Formula, Symmetry, System, Functional, Result
AgAl5Se8, P-42m, at 300 K, r2SCAN+rVV10, "lattice thermal conductivity along the a axis 3.6 W/(m·K); κ_L,b 3.6 W/(m·K); LTC along the c-axis 0.77 W/(m·K)"
Sr2MnSn2O8, C2/m, at 300 K, r2SCAN+U, "a-axis lattice thermal conductivity of a single 100 nm grain 4.0 W/(m·K); single-grain lattice thermal conductivity κ_l (b axis, 100 nm grain) 6.3 W/(m·K); intragrain lattice thermal conductivity along c for a grain size of 100 nm 5.3 W/(m·K)"
CaInBr3, Cmcm, -, r2SCAN and r2SCAN+rVV10, electronic dielectric constant 4.05; ε_ionic 14.0; index of refraction 2.01; birefringence δ 0.017; sub-bandgap reflectance 0.113; electronic polarizability volume 19.1 Å³ per formula unit
Mg2ZnO3, Cc, -, r2SCAN, vibrational free energy at 50 K 70 meV/atom; vibrational free energy at 100 K 69 meV/atom; vibrational free energy at 200 K 62 meV/atom; vibrational free energy at 298 K 48 meV/atom; vibrational free energy at 600 K -30 meV/atom; vibrational free energy at 1000 K -189 meV/atom
Sr2(CN2)F2, P-3m1, -, r2SCAN, minimum carbon–nitrogen bond distance d_min 1.23 Å; minimum strontium–fluorine bond distance d_min 2.50 Å
ordered In0.5Al0.5As, R3m, -, r2SCAN+rVV10 and r2SCAN, electron Fröhlich coupling constant 0.114; electron-polaron binding energy E_b 3.9 meV; m*_pol (electron) 0.081 m₀; dimensionless Fröhlich hole–phonon coupling constant 0.255; hole polaron binding energy 8.9 meV; polaron effective mass m_p* (holes) 0.40 m₀
mercury(II) hydroxide fluoride, P212121, -, r2SCAN, static relative permittivity 8.8
YCuMnTe3, Cmcm, -, r2SCAN+rVV10, vibrational free energy at 50 K 20 meV/atom; vibrational free energy at 100 K 14 meV/atom; vibrational free energy at 200 K -14 meV/atom; vibrational free energy at 298 K -53 meV/atom; vibrational free energy at 600 K -216 meV/atom; vibrational free energy at 1000 K -493 meV/atom